Simulation summary

| compound | symmetry | system | theory | remark | result |
|---|---|---|---|---|---|
| V atom substituting for Mo in a free-standing 2H-MoS₂ monolayer at +4% biaxial strain | - | - | dielectric-dependent range-separated hybrid r²SCAN | such values missed their lab check | transition level above valence band (0/-1) 0.85 eV; transition level below conduction band (0/-1) 0.91 eV; transition level relative to the vacuum level (0/-1) -5.52 eV |
| lone W adatom at a step of Ag(100) whose edge runs along a close-packed row | - | - | transition-state theory on PBEsol with r²SCAN+rVV10's prefactor | the same calculation in r2SCAN+rVV10 missed its lab check on barriers; the adatom is metastable, as it's lower once it enters or rearranges the surface | rate per path of hopping along the step's foot (25 °C) 3900 s⁻¹; rate per path of hopping along the step's foot (100 °C) 220000 s⁻¹; rate per path of hopping along the step's foot (250 °C) 2.2e+07 s⁻¹; rate per path of hopping along the step's foot (400 °C) 2.9e+08 s⁻¹ |
| a-InGaZnO (In:Ga:Zn = 1:1:2) | - | In atom (neighbours O at 2.09, 2.10, 2.12, 2.18 and 2.21 Å; nearest metal Zn at 3.20 Å; 3.52 Å from the defect) at an O vacancy (charge +2; the missing O was bonded to 1 In, 1 Ga and 2 Zn; nearest metals Zn at 2.4 Å, Zn at 2.4 Å, Ga at 2.6 Å, Zn at 3.3 Å and Ga at 3.4 Å) | r²SCAN ΔSCF | not checked against measurements; a learned potential made the glass; includes a lasting rearrangement of the glass; without the cell's charged background, about 0.2 eV higher per unit of positive charge | core-level In 3d binding-energy shift (relative to its element's mean in the defect-free film) -0.47 eV |
| a-Ta₂O₅ slab with 4.7 surface OH per nm² | - | reaction [C2H3O2]* + MoCl5 → Cl* + [C2H3O2]MoCl4* at a full inhibitor layer of acetic acid (bound by AcOH + OH* → C2H3O2* + H2O; 3.9 per nm²), 1.27 nm² cell | HSE06-D3(BJ)//r²SCAN+rVV10 | not checked against measurements; in the adsorbed product the ligand only bridges to the surface; one patch of a glass that a learned potential made; other bonds change too; the slab has a lower form | reaction energy (from the separated reactants to the adsorbed products) -1.66 eV |
| Pd (palladium) | Fm3̄m | interstitial sulfur (Sᵢ), under 1 bar each of H2S and H2, if no compound forms | r²SCAN+rVV10 on rescaled r²SCAN geometries | not checked against measurements; run without spin, though r2SCAN would give the crystal moments | log10 of the solubility in S atoms per host atom (100 °C) -5.8; log10 of the solubility in S atoms per host atom (400 °C) -4.5; log10 of the solubility in S atoms per host atom (800 °C) -3.8 |
| a-InGaZnO (In:Ga:Zn = 4:1:1) | - | Ga atom (bonded to 4 O; to 5 O without the defect; 2.37 Å from the defect) at an O vacancy holding one H (charge +1; as H on metal; the missing O was bonded to 3 In and 1 Ga; nearest metals In at 2.2 Å, In at 2.2 Å, In at 2.3 Å, Ga at 2.4 Å and In at 3.1 Å) | LAK on r²SCAN geometries | such values missed their lab check; a learned potential made the glass | quadrupole coupling C_Q of ⁷¹Ga 12.4 MHz |
| B on Se's site in free-standing monolayer 1T-PtSe2 | - | - | dielectric-dependent range-separated hybrid r²SCAN | such values missed their lab check | transition level above valence band (+1/0) 0.48 eV; transition level below conduction band (+1/0) 1.99 eV; transition level relative to the vacuum level (+1/0) -5.96 eV; transition level above valence band (0/-1) 1.23 eV; transition level below conduction band (0/-1) 1.24 eV; transition level relative to the vacuum level (0/-1) -5.21 eV |
| cubic Sc2O3 | Ia-3 | W on Sc's site, on the 8a site with 6 O neighbours at a mean 2.12 Å | HSE06 | - | highest stable charge 3 e; lowest stable charge -1 e |
| polar orthorhombic (Pca21) HfO2 with Ce on 3.12% of the cation sites | - | stress-free, one quasi-random Hf31CeO64 cell, single domain, axis 1 the long one and 3 along the polarization as counted from fluorite | r²SCAN | not checked against measurements | piezoelectric constant d33 -1.7 pm/V; piezoelectric constant d31 -3.6 pm/V; piezoelectric constant d32 -1.7 pm/V; piezoelectric constant d15 -3.0 pm/V; piezoelectric constant d24 6.6 pm/V; piezoelectric constant d33,f of a clamped film (along c) -3.27 pm/V |
| Cu in the Σ7 (0001) twist grain boundary of HCP Ru | - | substituting on the most open Ru site, one solute atom per 1.33 nm² | r²SCAN | this method missed its lab check | segregation energy from a substitutional site in bulk Ru (negative if bound) -0.58 eV |
| the aqueous cleavage of the Si-N bond of Si(OH)3-NH2 (a cluster model of silicon nitride) by acid hydrolysis with H3O⁺ | - | 1 further explicit water, etchant at 1 mol/L, associative path | ωB97M-V/SMD//B3LYP-D4 | this method missed its lab check; the change with temperature is unreliable; with so few waters the separated reactants lie too high, so the etchant seems too reactive; ωB97M-V's Si-N barriers are far below those from measured etch rates | Gibbs energy barrier at 80 °C (largest rise from the reactants or any minimum reached first) 35.1 kJ/mol; log10 of the Eyring rate per bond in s⁻¹ (80 °C, 1 mol/L of etchant) 7.7; Gibbs energy barrier at 160 °C (largest rise from the reactants or any minimum reached first) 33.8 kJ/mol; log10 of the Eyring rate per bond in s⁻¹ (160 °C, 1 mol/L of etchant) 8.9 |
| bare W(110) surface | - | reaction HfCp2Me2 → Hf(C5H5)2Me* + Me* (HfCp2Me2 = bis(cyclopentadienyl)dimethylhafnium) at a full inhibitor layer of trimethoxy(propyl)silane (bound by Si(nPr)(OMe)3 → SiC5H13O2* + CH2O* + ½ H2; 2.0 per nm²), 1.48 nm² cell | optB88-vdW//r²SCAN+rVV10 | not checked against measurements; a product has no bond to the surface, and might desorb; the inhibitors move aside, over an unknown barrier | reaction energy (from the separated reactants to the adsorbed products) -0.12 eV |
| NiAs-type SnIr | - | - | r²SCAN + SOC | not checked against measurements | ballistic conductance per area (across the (0001) plane) 0.578 ×10¹⁵ S/m²; ballistic conductance per area (across the (10-10) plane) 0.718 ×10¹⁵ S/m²; ballistic conductance per area (across the (11-20) plane) 0.704 ×10¹⁵ S/m²; ballistic conductance per area (across the (10-11) plane) 0.671 ×10¹⁵ S/m²; ballistic conductance per area (mean over all planes) 0.656 ×10¹⁵ S/m² |
| stack of amorphous Al2O3 on bixbyite In2O3(001) | - | interface 2 | HISS | one small model of the interface; the same calculation in HSE06 missed its lab check | valence band offset (VBM of bixbyite In2O3 less that of amorphous Al2O3) -0.40 eV; conduction band offset (CBM of amorphous Al2O3 less that of bixbyite In2O3) 3.36 eV |
| NH₂/NH-terminated amorphous Si₃N₄ (4.3 NH₂/nm², 4.3 NH/nm²) | - | reaction [C2H3O2]* + HfCp(NMe2)3 → NMe2* + [C2H3O2]Hf(C5H5)(NMe2)2 (HfCp(NMe2)3 = (cyclopentadienyl)tris(dimethylamido)hafnium) at a full inhibitor layer of acetic acid (bound by AcOH + NH2* → C2H3O2* + NH3; 4.3 per nm²), less one molecule per cell,, 1.16 nm² cell | optB88-vdW//r²SCAN+rVV10 | not checked against measurements; its edge-sharing tetrahedra may be unusually reactive; one patch of a glass that a learned potential made; the separated products may be too high; the slab has a lower form | reaction energy (from the separated reactants to the separated products) -0.85 eV |
| a-InGaZnO₄ (low density, 5.53 g/cc) | - | Ga atom (bonded to 4 O at 1.81 to 1.90 Å), defect-free, quenched sample 4 | r²SCAN with semicore states | such values missed their lab check; a learned potential made the glass | quadrupole coupling C_Q of ⁷¹Ga 17.0 MHz |
| 4H-silicon carbide | - | silver on the silicon site (Ag_Si), in its lowest form at each charge | DD-r²SCAN | the spin is unsure; not checked against measurements | relaxation volume (charge -1, Fermi level at the valence band top) 9.3 Å³; relaxation volume (charge -1, Fermi level at the conduction band bottom) 8.9 Å³; slope of the formation energy with tensile biaxial strain in the (001) plane (charge -1, Fermi level at the valence band top) -143 meV/%; slope of the formation energy with tensile strain under uniaxial stress along [100] (charge -1, Fermi level at the valence band top) -57 meV/% |
| amorphous In-Ga oxide (In:Ga = 1:2) | - | O atom (bonded to 3 Ga at 1.85 to 1.95 Å), defect-free, quenched sample 2 | LAK on r²SCAN geometries | such values missed their lab check; a learned potential made the glass | quadrupole coupling C_Q of ¹⁷O 3.88 MHz |
| LiTaO3 | R3c | LiNbO3-type structure, in shear on (01-12) along [01-1-1], other stresses relaxed | r²SCAN | - | volume change (at 14.9% shear strain) 1.8 %; volume change (at 15.8% shear strain) 2.1 % |
| Zr-alloyed BaTiO₃ perovskite with 7 Zr on the Ti sublattice per 8 formula units | - | one quasi-random cell, stress-free, space group P1, pseudocubic axes a ≤ b ≤ c, single domain at 0 K and fixed strain | GGA-PBEsol | the same calculation in r2SCAN+rVV10 missed its lab check; a very soft mode makes the permittivity uncertain along one axis; functionals disagree on whether it's polar; the cell is polar, so this may be a frozen ferroelectric's response | lowest principal static permittivity 109; middle principal static permittivity 143; highest principal static permittivity 191 |
| gaseous Ru(NH3) | - | name: ammineruthenium | r²SCAN-D4//ωB97X-D3(BJ) | not checked against measurements | anion vertical detachment energy (the anion is in loosely held pieces) 1.00 eV |
| reaction Co(cyclo[CCHCHCHCH])(Cp)* → Co(Cp)* + cyclo[CCHCHCHCH]* on Al/Co-terminated CoAl(110) | - | - | harmonic transition-state theory on optB88-vdW//rev-vdW-DF2 | the same calculation in rev-vdW-DF2 missed its lab check on barriers; the program warned about an electronic state | log10 of the forward rate constant in s⁻¹ (200 °C) 4.7; log10 of the forward rate constant in s⁻¹ (300 °C) 6.3; log10 of the forward rate constant in s⁻¹ (400 °C) 7.3; log10 of the backward rate constant in s⁻¹ (300 °C, per site at unit coverages) 8.8 |
| zinc-blende ZnSe | F-43m | interstitial Cr | DD-RSH-CAM | a lower state may be missing; less sure for a partly filled d or f shell; this method missed its lab check | transition level above valence band (+2/+1) 1.36 eV; transition level below conduction band (+2/+1) 1.72 eV |
| one Ti atom on free-standing pristine monolayer 1H-MoS2, at 4% biaxial tension | - | - | RPBE on r²SCAN+rVV10 geometries | the same calculation in r2SCAN+rVV10 missed its lab check; may not be converged | binding energy (at its deepest site, against the free atom, positive if bound) 2.28 eV; energy relative to the free atom (at the transition state for passing through) -1.43 eV |
| a-TiO₂ slab with 4.1 surface OH per nm² | - | reaction O-H* + Hf(NMe2)4 → O-Hf(NMe2)3* + HNMe2 (Hf(NMe2)4 = tetrakis(dimethylamido)hafnium) at a full inhibitor layer of aniline (bound by aniline + OH* → C6H6N* + H2O; 2.7 per nm²), less one molecule per cell,, 1.46 nm² cell, gas at 10 Pa | transition-state theory on HSE06-D3(BJ)//r²SCAN+rVV10 | not checked against measurements; one patch of a glass that a learned potential made; the separated products may be too high; with estimated vibrations | Arrhenius activation energy of desorption of the gaseous product (250 °C) 1.00 eV; log10 of the rate constant of desorption of the gaseous product in s⁻¹ (250 °C) 8.3 |
| the reaction Rh(PF3)* → Rh* + PF3* on Al/Rh-terminated RhAl(110) | - | - | rev-vdW-DF2 | this method missed its lab check | activation barrier from the adsorbed reactant 1.03 eV |
| ordered Sc₀.₁₂₅Al₀.₈₇₅N | Cm | boron on the scandium site (B_Sc), an ordered alloy | r²SCAN | this charge state isn't settled | Bader charge of the B atom (defect charge +2) 2.24 e |
| α-cristobalite SiO2(101) with 4.9 single silanols per nm² | - | surface O atom (bonded to Si, and to Hf of the adsorbate; 0.1 Å above the adsorbate-free surface's top heavy atom) beside the adsorbed product of the step O-Hf(MeCp)2(OMe)* + NH3 → O-Hf(MeCp)2(NH2)* + MeOH (earlier: Hf(MeCp)2Me(OMe) binds at O-H and loses Me as CH4), coverage 0.61 per nm² | PBEsol ΔSCF on r²SCAN+rVV10 geometries | its lab check passed, but had no case like this; the product may have lower forms | core-level O 1s binding energy (from the vacuum level of the adsorbate-free surface, calibrated to one measured line) 536.37 eV; core-level O 1s binding-energy shift (relative to the substrate's own line) -1.57 eV |
| wz-AlN:Ca,Si with 16.7% Ca and 16.7% Si as percentages of all cation sites | - | (0001) film at -3% biaxial strain, one quasi-random Al32Ca8Si8N48 cell, single domain | r²SCAN | the same calculation in r2SCAN+rVV10 missed its lab check; functionals disagree widely | piezoelectric constant d33,f of a clamped film (along its normal) 0.40 pm/V |
| the gas-phase abstraction Ru(cymene)(chd) + H → Ru(cyclo[CH2CHCHCHCHCH])(cymene) + H2 | - | chd: 1,3-cyclohexadiene, cymene: p-cymene | PBE0-D3(BJ)//ωB97X-D3(BJ) | the same calculation in ωB97M-V missed its lab check on activation energies | activation enthalpy at 298 K (from separated reactants, doublet path) -1.7 kJ/mol |
| clean MgO(100) | - | O atom (bonded to C, and to Mg of the surface; O-C 1.16 Å, O-surface Mg 2.35 Å; one of 2 alike) of intact adsorbed W(CO)6, coverage 0.71 per nm² | PBEsol ΔSCF on r²SCAN+rVV10 geometries | its lab check passed, but had no case like this | core-level O 1s binding energy (from the vacuum level of the adsorbate-free surface, calibrated to one measured line) 537.42 eV; core-level O 1s binding-energy shift (relative to the substrate's own line) 3.38 eV |
| 1-dimethylamino-2-propanol adsorbed on bare Cu(111) | - | coverage 1.14 per nm², intact | r²SCAN+rVV10 | this method missed its lab check | adsorption energy (negative if bound) -1.05 eV |